DFT results

DFT (PBEsol) predicts that Li8SiGeO8 in Amm2 (+0.8% uniaxial strain along [010]) has a longest Si bond length in the first coordination shell of 1.664 Å and a mean lateral strain ε_lat of -0.188 %.
r2SCAN meta-GGA gives CsW3Cl9 in P-3 (+1.6% biaxial strain in the (0001) plane, other dimensions held) a computed band gap of 0.00 eV.
CHGNet 0.3.0 (machine-learned potential) predicts that WNi in P4/mmm (-0.8% biaxial strain in the (001) plane) has a mean atomic volume of 13.2 A^3/atom.
DFT (PBEsol) gives HfZrTi2O8 in C222 (+0.8% uniaxial strain along [001]) a strain energy of 0.329 meV/atom and a σ (uniaxial, tension positive) of 1.114 GPa.
Stillinger-Weber (force field) predicts that Hg4S3Se in Pm has a mean atomic volume of 25.8 A^3/atom.
DFT (PBE) gives PtPb4C4Sn in P3m1 a DOS within ~0.2 eV of E_F of 0.461 states/eV per atom.
r2SCAN meta-GGA predicts that ScAl in Fd-3m has a density ρ of 3.097 g/cm³, a mean distance to the closest neighbouring atom of 2.926 Å, a cell parameter a of 6.757 Å and a Sc-site bond length averaged over the 8 nearest neighbours of 2.926 Å.
DFT (PBE) predicts that RhCo2Ni in P3m1 has a formation energy from the elements of 0.05 eV atom⁻¹.
DFT (PBE) predicts that CuAu-ordered GaInSb2 has a lowest optical phonon frequency at Γ (imaginary shown as negative) of 44.09 cm-1.
DFT (PBEsol) gives kyawthuite (bismuth antimonate) in C2/c (-1% biaxial strain in the (001) plane) a computed band gap of 2.84 eV.
DFT-LDA predicts that a nanosheet of Sb2Se2Te has a computed band gap of 0.66 eV.
DFT (PBE) gives MnFePdNi5 in Amm2 (-3.6% uniaxial strain along [010]) a mean atomic volume of 11.8 A^3/atom.
PET-OMat-S (machine-learned potential) predicts that Li6CoPb2 in P-62m has a Hill shear modulus of 14.11 GPa, a Young's modulus (Voigt–Reuss–Hill average) of 37.03 GPa, a c11 of 54.16 GPa, a c12 of 22.20 GPa, a c13 of 2.55 GPa and a c33 of 148.3 GPa.
DFT (PBE) predicts that cesium hexabromostannate in Fm-3m (remark: without LO-TO splitting) has a highest Γ-point phonon frequency of 196 cm-1. Experiment gives Cs2SnBr6 (Fm-3m) a highest zone-centre phonon of 222 cm⁻¹ (298 K, nu3 (t1u) mode).
DFT-LDA gives Rb2SrPbBr6 in P21/c (-1.2% uniaxial strain along [100]) a hole effective mass (harmonic mean over directions) of 0.500 m0.
PET-OMat-S (machine-learned potential) predicts that V3Co4NiSi4 in Pm (remark: without LO-TO splitting) has a highest Γ-point phonon frequency of 457 cm-1.